| crystal | space group | theory | result |
|---|---|---|---|
| Y₂Zn₃Sn | Fmmm | r2SCAN | mean Bader basin volume (Y) 16.9 Å³; mean Bader basin volume (Zn) 21.0 Å³; mean Bader basin volume (Sn) 31.1 Å³ |
| La₃Nb₂N₆ | I4/mmm | r2SCAN | absorption of a small sphere in water (400 to 700 nm) 5.1 μm²/μm³; absorption of a small sphere in water (700 to 1350 nm) 8.8 μm²/μm³ |
| La₄Mg₅Co₂ | P2/m | r2SCAN | states at the Fermi level 0.76 per eV per atom |
| PbTi₂O₅ | Pmmn | r2SCAN | mean Bader basin volume (Pb) 20.2 Å³; mean Bader basin volume (Ti) 7.8 Å³; mean Bader basin volume (O) 14.9 Å³ |
| NaAg₂RhF₆ | R3̄ | r2SCAN | electron effective mass 0.57 m_e |
| Rh2GaSn | P4/mmm | r2SCAN | states at Fermi level with spin-orbit coupling 0.35 per eV per atom |
| FeRuPtAl | F4̄3m | r2SCAN | site moments (Fe) 3.36 μB; site moments (Ru) 0.92 μB; site moments (Pt) 0.30 μB |
| Mg₂IrPd | P4/mmm | r2SCAN | volume 15.2 Å³/atom |